Calculated properties

Q: What does rev-vdW-DF2 give for solid Ga(C3H9Sb)Cl3 (C3H9Sb has SMILES [CH3][Sb]([CH3])[CH3]) (molecular crystal, SG Pnma, 4 f.u./primitive cell) (remark: this method missed its lab check on differences between like compounds; melting and decomposition are ignored; this method overstates metal-organics' vapor pressures, on average over tenfold; a very soft mode may overstate the entropy and pressure; this functional's sublimation energies depend on the pseudopotentials)?
A: The log10 of the vapor pressure in Pa (25 °C) is -3.8, the log10 of the vapor pressure in Pa (100 °C) is 0.4, the log10 of the vapor pressure in Pa (150 °C) is 2.3, the log10 of the vapor pressure in Pa (200 °C) is 3.8 and the sublimation temperature at a vapor pressure of 1 Torr is 418 K.

Task: estimate the r2SCAN + a Boltzmann size-effect model result for Cu3Au-type Rh3Hf (orientation-averaged, single crystal, diffuse surface scattering (p = 0)) (remark: not checked against measurements; its bulk resistivity comes from a calculation that missed its lab check).
Answer: square-wire resistivity at 295 K (5 nm wide) 26.6 μΩ cm, square-wire resistivity at 295 K (10 nm wide) 18.8 μΩ cm, square-wire resistivity at 295 K (20 nm wide) 14.9 μΩ cm and square-wire resistivity at 295 K (50 nm wide) 12.5 μΩ cm

Task: estimate the RPBE result for S substituting for Al at the Σ7 (321)[-111] symmetric tilt grain boundary in CsCl-type RuAl (one solute atom per 1.00 nm²) (remark: not checked against measurements).
Answer: Rice-Wang change in the work of separation per solute atom (negative if embrittling) (solute at its most stable site on either fracture surface) -1.08 eV

Q: What does r2SCAN with HSE06 band edges give for P on the Ce site in ceria (CeO2) (atoms exchanged with reservoirs of the pure elements) (remark: not checked against measurements)?
A: The formation energy with Fermi level in mid gap is 5.06 eV and the most stable charge with Fermi level in mid gap is 1 e.

Task: estimate the r2SCAN on HSE06 geometries result for W on the Ti site in rutile (TiO2) (charge +1, spin 1/2, about D2h symmetry, nucleus: Ti with 6 O at 1.94 to 2.00 Å, 3.6 Å from the atom with the most spin, mean of 4 alike) (remark: not checked against measurements).
Answer: quadrupole coupling eQVzz/h of ⁴⁷Ti -16.8 MHz

Task: estimate the r2SCAN meta-GGA result for an extra Al atom in amorphous ZrSiO4 (charge +3, Fermi level at mid-gap, mean over cells' lowest sites) (remark: not checked against measurements; a learned potential made the glass).
Answer: solution energy (against bulk Al) -4.16 eV and solution energy (against a free Al atom) -7.75 eV

Q: What does r2SCAN+rVV10 give for a 4-layer stack of InSe in AbbA CaaC BccB CbbC stacking (stacking listed bottom to top, anions in uppercase) (remark: not checked against measurements)?
A: The mean electrostatic potential at layer 2's atoms minus layer 1's (from the bottom) is 15.2 mV, the electron transfer upward from layer 1 to layer 2 is -0.42 ×10¹² cm⁻², the mean electrostatic potential at layer 3's atoms minus layer 2's (from the bottom) is 0.8 mV, the electron transfer upward from layer 2 to layer 3 is -0.30 ×10¹² cm⁻², the mean electrostatic potential at layer 4's atoms minus layer 3's (from the bottom) is -15.0 mV and the electron transfer upward from layer 3 to layer 4 is 0.14 ×10¹² cm⁻².

Q: What does r2SCAN+rVV10 give for VCl4 adsorbed on the clean Cu(111) surface (non-dissociative adsorption, θ = 1.14 nm⁻²) (remark: this method missed its lab check)?
A: The adsorption energy (negative if bound) is -2.52 eV.

Task: estimate the vdW-DF2 result for HfCp(NMe2)3 adsorbed on Ru(0001), with a full layer of H in fcc hollows (non-dissociative adsorption, θ = 0.99 nm⁻²) (remark: not checked against measurements; at best metastable, as a reacted form is lower in r2SCAN+rVV10).
Answer: adsorption energy (negative if bound) -0.77 eV

Q: What does HSE06 hybrid DFT give for Al on the Ge site in rutile GeO2 (P42/mnm) (lowest-energy configuration for each charge state) (remark: not checked against measurements)?
A: The lowest principal value of the elastic dipole (positive if it expands the crystal) (charge -1, Fermi level at the valence band top) is -2.1 eV, the middle principal value of the elastic dipole (positive if it expands the crystal) (charge -1, Fermi level at the valence band top) is -0.7 eV and the highest principal value of the elastic dipole (positive if it expands the crystal) (charge -1, Fermi level at the valence band top) is 2.1 eV.

Task: estimate the DFT-LDA result for rutile TiO2 with 2 In_Ti and 1 V_O per 8-f.u. cell (lowest-energy ordering found, stress-free Imm2 structure, ideal rutile setting with a ≤ b) (remark: the same calculation in PBEsol on the r2SCAN+rVV10 structure missed its lab check).
Answer: optical permittivity along a 5.72, optical permittivity along b 5.72 and optical permittivity along c 6.35

Task: estimate the harmonic transition-state theory on RPBE//rev-vdW-DF2 result for bond scission in CH3O* yielding CH3* + O* on hexagonal MoSi2(10-11) terminated by Si atoms.
Answer: log10 of the forward rate constant in s⁻¹ (200 °C) -3.9, log10 of the forward rate constant in s⁻¹ (300 °C) -0.9, log10 of the forward rate constant in s⁻¹ (400 °C) 1.3 and log10 of the backward rate constant in s⁻¹ (300 °C, per site at unit coverages) -10.2

Q: What does r2SCAN meta-GGA give for a Ga atom (bonded to 4 O; 3.73 Å from the defect) at an O vacancy (charge 0; the missing O was bonded to 3 Ga; nearest metals Ga at 1.3 Å, Ga at 1.8 Å, Ga at 1.9 Å, Ga at 3.2 Å and Ga at 3.4 Å) in amorphous Ga2O3 (remark: such values missed their lab check; a learned potential made the glass; includes a lasting rearrangement of the glass)?
A: The quadrupole coupling C_Q of ⁷¹Ga is -18.5 MHz and the field-gradient asymmetry η is 0.56.

Task: estimate the ωB97M-V//r2SCAN+rVV10 with a CCSD(T) cluster correction result for the reaction H* + H* → H2(g) (recombinative desorption) at the two atoms of one dimer (Si-H and Si-H) on Si(001)-(2×1):H with a single Ge atom directly beneath the reaction site (surface supercell of 2.36 nm²) (remark: not checked against measurements).
Answer: reaction energy (to the separated products) 2.26 eV, reaction energy (to the adsorbed products, before desorption) 2.21 eV and desorption energy of the gaseous product 0.05 eV

Q: What does r2SCAN ΔSCF give for a Ga atom (neighbours O at 1.80, 1.86 and 1.88 Å; H at 1.64 Å; nearest metal Zn at 2.98 Å; 1.64 Å from the defect) at an O vacancy holding two H (charge +2; as one H on metal and a hydroxyl; the missing O was bonded to 2 Ga and 1 Zn; nearest metals Ga at 1.7 Å, Ga at 1.9 Å, In at 4.0 Å, Ga at 4.0 Å and Zn at 4.2 Å) in low-density amorphous InGaZnO4 (5.24 g/cm³) (remark: not checked against measurements; a learned potential made the glass; without the cell's charged background, about 0.2 eV higher per unit of positive charge)?
A: The core-level Ga 2p binding-energy shift (relative to its element's mean in the defect-free film) is 0.14 eV.

Q: What does r2SCAN-D4//ωB97X-D3(BJ) give for the ion-pair process e⁻ + SnCl2(OH2) → [SnCl2]⁻ + [H2O]⁺ + e⁻ (gas phase) (remark: not checked against measurements)?
A: The thermochemical threshold energy at 0 K is 11.39 eV.

Q: What does harmonic transition-state theory on optB88-vdW//rev-vdW-DF2 give for Ti(NH2)Cl4* → Ti(NH2)Cl3* + Cl* on N/Ti-terminated TiN(100) (remark: the same calculation in rev-vdW-DF2 missed its lab check on barriers)?
A: The log10 of the forward rate constant in s⁻¹ (200 °C) is 5.5, the log10 of the forward rate constant in s⁻¹ (300 °C) is 6.8, the log10 of the forward rate constant in s⁻¹ (400 °C) is 7.7 and the log10 of the backward rate constant in s⁻¹ (300 °C, per site at unit coverages) is 0.1.

Q: What does r2SCAN + transition-state theory with r2SCAN vibrations give for Mo divacancy in Mo (Im-3m) (remark: this method missed its lab check on diffusion in compounds, but not in pure metals)?
A: The log10 of the defect's own diffusion coefficient in cm²/s at 300 °C is -13.7.

Task: estimate the r2SCAN meta-GGA result for H_i in a-In-Ga-Zn-O (In:Ga:Zn = 1:4:1) (averaged over sites) (remark: a learned potential made the glass; not checked against measurements).
Answer: lowest single-hop barrier (charge +1, the proton moves to another O) 0.67 eV

Task: estimate the transition-state theory on rev-vdW-DF2//r2SCAN+rVV10 result for H2O adsorbed on a full inhibitor layer of HCOOH (bound by HCOOH + NH2* → CHO2* + NH3; 4.3 per nm²) on amorphous Si3N4 with 4.3 NH2 and 4.3 NH per 100 Å² of surface (supercell area of 1.16 nm²) (remark: r2SCAN+rVV10 missed its lab check on layers' densities and losses; one patch of a glass that a learned potential made; the slab has a lower form).
Answer: Arrhenius activation energy of molecular desorption (250 °C) 0.34 eV, log10 of the rate constant of molecular desorption in s⁻¹ (150 °C) 11.5, log10 of the rate constant of molecular desorption in s⁻¹ (250 °C) 12.3 and log10 of the rate constant of molecular desorption in s⁻¹ (350 °C) 12.8

Task: estimate the ωB97X-D3(BJ) result for gaseous TeOF3⁻ (singlet, anion of: trifluorooxotellurium).
Answer: Te-O distance 1.771 Å, shortest Te-F distance (center to ligand) 1.912 Å, longest Te-F distance (center to ligand) 2.011 Å, smallest F-Te-F angle 83 degrees, largest F-Te-F angle 165 degrees and smallest F-Te-O angle 95 degrees

Q: What does r2SCAN meta-GGA give for h-BN-like Al0.75Sc0.25N with 2.08% La substitution on the cation sublattice, layers constrained to be planar (unstressed, disorder represented by a single Al35Sc12LaN48 quasirandom cell) (remark: not checked against measurements)?
A: The lattice constant a is 3.419 Å and the lattice constant c is 4.296 Å.

Q: What does transition-state theory on rev-vdW-DF2//r2SCAN+rVV10 give for isopropoxodimethylaluminium adsorbed on a full inhibitor layer of aniline (bound by aniline + OH* → C6H6N* + H2O; 4.5 per nm²), less one molecule per cell, on amorphous Al2O3 with 7.2 OH/nm² (10 Pa gas pressure, 1.11 nm² cell) (remark: not checked against measurements; one patch of a glass that a learned potential made; the slab has a lower form; with estimated vibrations)?
A: The log10 of the equilibrium fractional coverage by the intact molecule, ignoring reactions (250 °C) is -11.5.

Q: What does r2SCAN meta-GGA give for an O atom (bonded to 3 In; 3.45 Å from the defect) at interstitial H (charge -1; as H on metal; nearest metals In at 1.7 Å, In at 2.0 Å, Ga at 2.6 Å, Ga at 2.7 Å and Ga at 3.5 Å) in In-Ga-Zn oxide (amorphous, 3:2:1 metal atomic ratio) (remark: such values missed their lab check; a learned potential made the glass; usually not the lowest form at this charge)?
A: The quadrupole coupling C_Q of ¹⁷O is 5.29 MHz and the field-gradient asymmetry η is 0.26.

Q: What does HSE06 hybrid DFT give for the As-H pair (As(Si)–H(i)) in 4H-SiC (4H polytype, charge +1, spin 1/2, on the quasi-cubic site of Si, about Cs symmetry, nucleus: Si with 4 C at 1.87 Å and 1 H at 1.94 Å, 3.26 Å from the atom with the most spin) (remark: this charge is never the stable one)?
A: The net spin on the atom (in its Voronoi cell) is 0.022 electrons, the net s spin on the atom (in its PAW sphere) is 0.005 electrons, the net p spin on the atom (in its PAW sphere) is 0.007 electrons and the net d spin on the atom (in its PAW sphere) is 0.004 electrons.

Task: estimate the transition-state theory on rev-vdW-DF2//r2SCAN+rVV10 result for dichlorobis(cyclopentadienyl)hafnium adsorbed on methyl-functionalized amorphous SiO2 (model of SiOCH) with 2.8 Si-CH3/nm² and 1.4 OH/nm² (supercell area of 1.45 nm²) (remark: not checked against measurements; one patch of a glass that a learned potential made; the slab may have a lower form).
Answer: Arrhenius activation energy of molecular desorption (250 °C) 0.71 eV, log10 of the rate constant of molecular desorption in s⁻¹ (150 °C) 9.9, log10 of the rate constant of molecular desorption in s⁻¹ (250 °C) 11.5 and log10 of the rate constant of molecular desorption in s⁻¹ (350 °C) 12.6

Q: What does r2SCAN ΔSCF give for the O atom (of those within 4 Å) whose 1s level changes most at an O vacancy holding one H (charge +1) in amorphous gallium zinc oxide with an atomic Ga:Zn ratio of 2:1 (remark: not checked against measurements; a learned potential made the glass; without the cell's charged background, about 0.2 eV higher per unit of positive charge; some sites include a lasting rearrangement of the glass)?
A: The core-level O 1s binding-energy shift (relative to its element's mean in the defect-free film, mean over 6 sites) is 0.38 eV, the core-level O 1s binding-energy shift (relative to its element's mean in the defect-free film, lowest of 6 sites) is -0.65 eV and the core-level O 1s binding-energy shift (relative to its element's mean in the defect-free film, highest of 6 sites) is 1.15 eV.

Task: estimate the r2SCAN meta-GGA result for Mg on Si's site in diamond cubic Si (Fd-3m) (charge -2).
Answer: displacement of Mg from the lattice site 0.00 Å

Q: What does HSE06 hybrid DFT give for Si on the Zn site in ZnO (lowest-energy configuration for each charge state) (remark: not checked against measurements)?
A: The change in formation energy at a hydrostatic volume change of -1.5% (charge +2, Fermi level at the valence band top) is 16 meV, the change in formation energy at a hydrostatic volume change of +1.5% (charge +2, Fermi level at the valence band top) is -21 meV, the change in formation energy at -2% biaxial strain in the (001) plane (charge +2, Fermi level at the valence band top) is 74 meV, the change in formation energy at +2% biaxial strain in the (001) plane (charge +2, Fermi level at the valence band top) is -92 meV, the change in formation energy at -1% strain under uniaxial stress along [100] (charge +2, Fermi level at the valence band top) is 46 meV and the change in formation energy at +1% strain under uniaxial stress along [100] (charge +2, Fermi level at the valence band top) is 21 meV.

Task: estimate the ωB97M-V//ωB97X-D3(BJ) result for gaseous W(NH2O)(OH)Cl2 (remark: the singlet is spin-contaminated, so the true gap may be twice this; strong spin-orbit coupling is left out).
Answer: energy of the singlet relative to the triplet 31.7 kJ/mol

Task: estimate the ωB97M-V//ωB97X-D3(BJ) result for the gas-phase dissociative ionization e⁻ + AsCl2(OEt) → AsCl(OEt) + Cl⁺ + 2 e⁻ (remark: not checked against measurements).
Answer: thermochemical threshold energy at 0 K 16.39 eV

Q: What does transition-state theory on optB88-vdW//r2SCAN+rVV10 give for the reaction O-H* + HfCpCl3 → O-HfCl3* + CpH (HfCpCl3 = trichloro(cyclopentadienyl)hafnium) on amorphous Ta2O5 with 4.7 OH per nm² (1.27 nm² cell, gas at 10 Pa) (remark: r2SCAN+rVV10 missed its lab check on sticking probabilities; includes a surface proton's move; one patch of a glass that a learned potential made; other bonds change too; the slab has a lower form; with estimated vibrations)?
A: The log10 of the rate constant of the reaction from the adsorbed state in s⁻¹ (250 °C) is 1.5.